Calculations on Bi₂AsSeS [C2/m] with SevenNet-l3i5 (machine-learned potential) yield an E_f of -0.22 eV per atom.
With r2SCAN, we obtain for CoHgC₄N₄Se₃S [P1] a net magnetization of 0.21 μB/atom.
With PET-OMAD-S (machine-learned potential), we obtain for Ti₂MoAl [Fm3̄m] a modulus of rigidity (Hill average) of 46.88 GPa, a Hill-averaged Young's modulus of 127.2 GPa, an elastic constant C11 of 192.1 GPa, an elastic constant C12 of 126.8 GPa, an elastic constant C44 of 59.77 GPa and a Voigt-Reuss-Hill Poisson ratio ν_VRH of 0.357.
Calculations on W₂TiMoTe₈ [P6̄m2] (uniaxial strain ∥ [112̄0]: -0.75%) with r2SCAN+SOC yield a density of states N(E) averaged over approximately EF ± 0.4 eV of 0.224 states/eV per atom.